Calculated properties

trigonal SnPtS$_{4}$ (P3m1) ((0001) plane strained biaxially by -3%, remaining dimensions unchanged) was studied in DFT-LDA, where its electron effective mass m* equals 0.52 m_0.
CdPb4SSe4 (I4/m) (on the lattice of MgPb4SSe4) was studied in DFT (PBEsol) (remark: doubtful), where its electron effective mass m* equals 0.18 m_0.
monoclinic SrAuSe$_{2}$ (C2/m) was studied in r2SCAN meta-GGA, where its electron effective mass m* equals 0.21 m_0.
cubic K$_{2}$LiGaF$_{6}$ (Fm-3m) (pressure: 7.5 GPa) was studied in PBEsol+D3(BJ), where its electron effective mass m* equals 0.68 m_0.